First-principles data

| compound | space group | method | B_0 [GPa] |
|---|---|---|---|
| tetragonal FeCuN | P4/nmm | PBEsol | 208 |
| CaNi2Si2N | I4/mmm | MACE-MPA-0 (machine-learned potential) | 85 |
| trigonal Al3N2P | P3m1 | PBEsol | 138 |
| tetragonal Y3LiCu2 | P4/mmm | PBEsol | 51 |
| tetragonal Mg4AlSn | P4/mmm | PET-OMAD-S (machine-learned potential) | 40 |
| tetragonal Sr2Ir2GaSi | P4mm | PBEsol | 51 |
| cubic NiAu3Al8 | Pm-3m | PET-OMat-S (machine-learned potential) | 110 |
| Hf2Ge2SeS | P4mm | PBEsol | 130 |
| Zn4InHg3Al4 | I4mm | PBEsol | 66 |
| monoclinic ordered CdPbP0.5Sb1.5 | C2 | PET-OMat-S (machine-learned potential) | 35 |
| tetragonal PtPd2Al | P4/mmm | PBEsol | 212 |
| triclinic KAgCaSeS | P-1 | PET-MAD-S 1.6 (machine-learned potential) | 18 |
| monoclinic Nb10AgAu | C2/m | r2SCAN | 179 |
| K2EuCdBiSb | I212121 | r2SCAN | 21 |
| rhombohedral Ga5N3P2 | R-3m | PBEsol | 144 |
| Cu2MgSiO4 | C2/m | PBEsol | 154 |
| tetragonal Ru4NiAu | P4/mmm | PBEsol | 267 |
| trigonal ordered W0.25Mo0.75N | P-3m1 | HSE06 | 406 |
| monoclinic Gd3GaO6 | Cm | PBEsol | 53 |
| orthorhombic LaCuO3 | Ama2 | SevenNet-l3i5 (machine-learned potential) | 112 |
| rhombohedral ordered Hg0.25Zn0.75S0.5Te0.5 | R3m | PET-OMAD-S+D3(BJ) (machine-learned potential) | 59 |
| trigonal CaScNi2As2 | P-3m1 | PBEsol | 96 |
| tetragonal Nb3TiCN3 | P4mm | PET-OMAD-S (machine-learned potential) | 278 |
| tetragonal ordered Sn0.5Ge0.5S2 | P-42c | PET-OMat-S (machine-learned potential) | 22 |